r²SCAN+rVV10 with HSE06 band edges predicts that the single-layer WSi₂N₄/titanium nitride (110) interface (remark: this method failed a lab check: a barrier's change between two contacts, against spectra) has a barrier height ΦBn of 0.0641 eV and a barrier height ΦBp of 2.63 eV.

r²SCAN+rVV10 with HSE06 band edges predicts that P-3m1 Ta2C(0001) on C2/c GdNbO4(010) (remark: this method failed a lab check: a barrier's change between two metals on one substrate; 4f levels left out) has a barrier height ΦBn of 0.956 eV and a barrier height ΦBp of 4.23 eV.